compound; space group; theory; shear modulus [GPa]; Young's modulus [GPa]; Poisson ratio; density [g/cm³]; hydrostatic bulk modulus [GPa]; universal anisotropy index; experiment
Ba2ZnTe2F2; P-4m2; r2SCAN+rVV10; 24.8; 63.2; 0.27; 5.72; 45.3; 1.2; -
Nb2NiCu; P4/mmm; r2SCAN; 48.9; 135; 0.38; 8.89; 189; 11; -
Ba2Mo2N5; C2/m; r2SCAN; 49.2; 126; 0.28; 5.90; 89.7; 1.0; -
Ba4Bi3NiO12; Im-3m; r2SCAN+U; 73.8; 184; 0.25; 7.76; 122; 0.02; -
PdPt4InGe; P4/mmm; r2SCAN; 67.5; 182; 0.35; 15.7; 201; 0.48; -
gillardite (Cu3Ni(OH)6Cl2); -; r2SCAN+U; 25.7; 69.2; 0.35; 3.75; 76.3; 1.6; -
La4Ir2In5; P2/m; r2SCAN; 25.7; 67.6; 0.32; 8.35; 61.4; 0.48; -
ordered Sr0.5Ca0.5F2; I4_1/amd; r2SCAN; 38.2; 99.1; 0.30; 3.82; 81.2; 0.20; -
Sr3Ca2Cu; Immm; r2SCAN; 9.0; 22.9; 0.27; 2.54; 16.3; 0.86; -
CrOF; P2_1/c; r2SCAN+U; 78.5; 203; 0.29; 4.63; 163; 0.58; -
CaFe2(PO4)2(OH); Pbam; r2SCAN+U; 51.4; 133; 0.30; 3.59; 108; 0.27; density = 3.615 g/cm³ (melonjosephite, X-ray cell)
Mg2Ni3Ge; R-3m; r2SCAN; 74.1; 187; 0.26; 6.12; 131; 0.24; -
L12 MnPd3; Pm-3m; r2SCAN; 56.4; 152; 0.34; 10.5; 162; 1.3; -
BaCo(SeO3)2; Pnma; r2SCAN+U; 27.8; 71.7; 0.29; 4.95; 50.1; 0.93; -
BaY2MgO5; Immm; r2SCAN; 81.0; 203; 0.25; 5.63; 137; 0.66; -
Nb3PdAu; I4mm; r2SCAN; 61.7; 167; 0.35; 11.2; 188; 0.28; -
CaRuO3 (calcium ruthenium trioxide); R-3; r2SCAN; 53.2; 142; 0.34; 5.03; 142; 0.32; -
NaAuSn; Pnma; r2SCAN; 19.0; 50.8; 0.33; 8.03; 48.4; 0.64; -
Nd2WO6 (neodymium oxytungstate); P2_12_12_1; r2SCAN; 56.6; 149; 0.31; 7.36; 133; 0.05; Nd2WO6 (monoclinic, scheelite-related, C2/c): density = 7.55 g/cm³ (single crystal, X-ray density, X-ray diffraction)
Hf2PSe; R3m; r2SCAN; 62.0; 160; 0.29; 10.3; 129; 0.60; -
ZrNi2Zn; P6_3/mmc; r2SCAN; 56.7; 152; 0.34; 7.98; 158; 0.05; -
Sc6AsP5; C2/m; r2SCAN; 68.0; 166; 0.22; 3.62; 101; 0.32; -
In7IrVO8; F-43m; r2SCAN; 49.1; 131; 0.33; 7.38; 131; 0.71; -
V4Cr3Al; P4/mmm; r2SCAN; 70.4; 178; 0.26; 6.16; 125; 0.10; -
Sr2InGaO5; Cmc2_1; r2SCAN; 60.7; 154; 0.27; 5.95; 106; 0.30; -
Gd5Sn3O; I4/mcm; r2SCAN; 42.9; 106; 0.24; 8.09; 67.4; 0.14; -
NbSbSe4; C2/m; r2SCAN+rVV10; 23.4; 57.2; 0.22; 5.79; 27.8; 3.3; -
ZnBe3Se4; P-43m; r2SCAN; 47.2; 117; 0.24; 4.57; 75.7; 0.41; -
V2MoRu; Fm-3m; r2SCAN; 123; 319; 0.29; 9.02; 259; 0.48; -
Ca2CoPdN; P4/mmm; r2SCAN; 44.7; 114; 0.27; 4.89; 79.5; 1.3; -
Ba2Pd2Au; Immm; r2SCAN; 18.3; 49.3; 0.35; 8.59; 54.0; 0.73; -
La4GeBi2; I-42d; r2SCAN+rVV10; 28.4; 71.7; 0.26; 7.63; 49.7; 0.37; -